Simulation summary

Compound  Symmetry  System  Method  Energy relative to the unstrained cell [meV/atom]  Mean in-plane stress, positive in tension [GPa]
Hf4N3  R-3m  +3% biaxial strain in the (0001) plane, other dimensions held  MACE-MPA-0 (machine-learned potential)  37.42  14.15